Simulation summary

orthorhombic K₄Au₄Se₇S [Imm2] / r²SCAN / CBM effective mass 0.66 m_e
orthorhombic Zr₂BN [Cmcm], (0 0 1)-oriented surface, slab thickness = 9.5 Å / HSE12s / D(E) averaged from about 0.2 eV below to about 0.2 eV above E_F 0.364 states/eV per atom
IrNi3CuAl5 [P4mm], (110) surface, 6.2 Å film / r2SCAN+rVV10 / workfunction 4.89 eV
tetragonal MgCdHg₆S₈ [P4̄2m], neutral cadmium-on-mercury antisite (CdHg) (site 1 of 3), relative to the pure elements, supercell of 32 atoms / r2SCAN+SOC (remark: doubtful: it includes the strain energy of another functional's geometry) / defect formation enthalpy ΔH_f -1.13 eV
trigonal Pt₂AuTe₃ [P3̄m1], (0001)-oriented surface, slab thickness = 5.1 Å / HSE / calculated min. direct gap 0.779 eV
tetragonal BaNi₂SnSb [P4/nmm], (1 0 0)-oriented surface, slab thickness = 6.8 Å / HSE / calculated bandgap 0.00 eV
monoclinic LaRh₂PtB [P2/m], substitutional hafnium on the lanthanum site (HfLa), 1/6 substitution / PET-OMat-S (machine-learned potential) / energy of substitution -0.11 eV
YIn6, (100) film, about 10 Å thick, with Ga for the outermost In / GGA-PBEsol / D(E) averaged from about 0.2 eV below to about 0.2 eV above E_F 0.502 states/eV per atom
orthorhombic BaMo₂F₈ [Immm], (0 1 0)-oriented surface, slab thickness = 12.5 Å / PBEsol+DMFT (remark: not the ground state) / largest long-lived d-shell local moment in the paramagnetic state 2.884 μ_B / largest instantaneous d-shell moment m_inst 2.975 μ_B
ilmenite-type zinc metasilicate [R3̄], substitutional antimony on the zinc site (SbZn), 1/8 substitution / r²SCAN / unit cell dimension a 4.762 angstrom / c lattice constant 14.64 angstrom / average of the 3 shortest interatomic distances from the doping site 2.109 angstrom / relative change in mean atomic volume 6.571 %
TaNb2VS10 [Pm] / B1WC / calculated bandgap 1.61 eV
rhombohedral Mg₄Au₃As [R3̄m] / GGA-PBEsol / bulk modulus K 81 GPa
trigonal InBPSb [P3m1] / PET-OMAD-S (machine-learned potential) / Hill shear modulus 42.47 GPa / Young's modulus (Voigt–Reuss–Hill average) 106.9 GPa / elastic modulus C11 132.1 GPa / elastic modulus C12 41.18 GPa / elastic modulus C13 34.07 GPa / elastic modulus C33 186.5 GPa
trigonal BaIrPtO₆ [P312] / optB88-vdW / net magnetization 0.26 μB/atom
orthorhombic MgPdAg₄Au₂ [Fmmm] / r2SCAN-L / D(E) averaged from about 0.4 eV below to about 0.4 eV above E_F 0.326 states/eV per atom
tetragonal Zr₁₂In₃Ga [P4/mmm], neutral zirconium-on-indium antisite (ZrIn) (site 1 of 2), 32-site supercell / GGA-PBEsol / D(E) averaged from about 0.4 eV below to about 0.4 eV above E_F 1.009 states/eV per atom
orthorhombic Ge₇C [Pmm2] / r²SCAN / unit cell dimension a 3.814 angstrom / unit-cell parameter b 7.672 angstrom / c lattice constant 5.398 angstrom
Pd₆Cu₅Ge, thin film exposing the (010) face, ~13 Å thick, indexed on the ordered crystal's axes, outermost Cu replaced by Ni / GGA-PBEsol / average nearest-neighbor distance 2.522 angstrom / z_max − z_min of the atomic positions 10.53 angstrom / distance from a substituent to the closest unsubstituted atom of the slab 2.526 angstrom
monoclinic Al₅AsP₃Sb [Cm] / MACE-MPA-0 (machine-learned potential) / E_form -0.48 eV atom⁻¹
tetragonal FrLiPo [P4/nmm] / PET-MAD-S 1.6 (machine-learned potential) / E_form -1.04 eV atom⁻¹
Mg2HfTiN4 [P2/m], neutral Mg vacancy (site 1 of 2), 32-atom cell / HSE (remark: doubtful: the moment doesn't fit the electron count, so bands are partly filled on this k-mesh) / calculated widest DOS gap near the Fermi level E_F 1.491 eV / calculated HOMO-LUMO energy gap ΔE_HL 0.000 eV / M_tot per cell 0.750 μ_B / largest local magnetic moment (spin contribution) 0.144 μ_B
Na3LiB4C4 [P-6m2] / HSE / bulk modulus K 148 GPa
tetragonal RuPtO₄ [I4₁md], neutral platinum monovacancy (VPt), relative to the pure elements, supercell of 24 atoms / PET-OMat-S (machine-learned potential) / defect formation enthalpy ΔH_f 2.00 eV
monoclinic La₆PtSe₅ [C2/m], substitutional strontium on the lanthanum site (SrLa) (site 1 of 2), 1/18 substitution / GGA-PBEsol / D(E) averaged from about 0.4 eV below to about 0.4 eV above E_F 0.587 states/eV per atom
MnRh2Ga [Fm-3m], (110) surface, 4.2 Å film / r2SCAN+rVV10 / workfunction 4.73 eV
tetragonal SrBeAsH [P4/nmm], neutral oxygen interstitial (Oᵢ), relative to the pure elements, supercell of 32 atoms / r2SCAN+rVV10 (remark: doubtful: it includes the strain energy of another functional's geometry) / defect formation enthalpy ΔH_f -3.66 eV
AgCd [Pm-3m] / r²SCAN / unit cell dimension a 3.352 angstrom; vs observed: a = 3.33 Å (β', B2, phase below 210 °C)
tetragonal VCr₄Al [P4/mmm] / GGA-PBEsol / lowest q = 0 optical phonon frequency ν_opt (minus sign if imaginary) 129.9 1/cm
wolframite-type scandium tantalate, substitutional hafnium on the scandium site (HfSc), 1/4 substitution / MS1 / calculated widest DOS gap near the Fermi level E_F 4.390 eV / calculated HOMO-LUMO energy gap ΔE_HL 0.000 eV
monoclinic In₂HfSe₃ [P2₁/m], neutral hafnium monovacancy (VHf), 48-site supercell / rVV10 / mean outward displacement of first-shell atoms from the defect site 0.267 angstrom / maximum atomic displacement in the host lattice 1.116 angstrom
rhombohedral InMn₂GaO₆ [R3], neutral indium monovacancy (VIn), relative to the pure elements, supercell of 40 atoms / WC (remark: doubtful: it includes the strain energy of another functional's geometry) / defect formation enthalpy ΔH_f 2.39 eV
tetragonal K₃OBr [P4/mbm], (1 0 0)-oriented surface, slab thickness = 10.9 Å / GGA-PBEsol / E_surf 0.26 J m-2